Calculated properties

We ran DFT (PBEsol) on NiIn3 (space group P63/mmc) (remark: doubtful) and found that its average DOS within approximately ±0.2 eV of the Fermi level is 0.450 states/eV per atom.
We ran PET-MAD-S 1.6 (machine-learned potential) on ordered AlP0.5As0.5 (space group R3m) (biaxially strained by +1.5% in the (0001) plane) and found that its energy relative to the unstrained structure is 4.818 meV/atom and its average in-plane normal stress (+ tensile, − compressive) is 2.353 GPa.
When Na2LiCo3O6 (space group C2/m) (+3% biaxial strain in the (001) plane) is calculated with PET-OMat-S (machine-learned potential), the atomic volume is 10 A^3/atom.
We ran HSE06@PBE on ordered Mg0.4Cd0.6S0.2Te0.8 (space group Cm) and found that its computed VBM–CBM gap is 1.8 eV.